DFT results

Gold in an interstitial position in zircon-type ZrSiO4 was studied in r2SCAN meta-GGA, where its closest gold–oxygen distance, charge state +4 equals 1.97 Å, its closest gold–oxygen distance, charge state +3 equals 1.96 Å, its closest gold–oxygen distance, charge state +2 equals 2.02 Å and its closest gold–oxygen distance, charge state +1 equals 2.03 Å.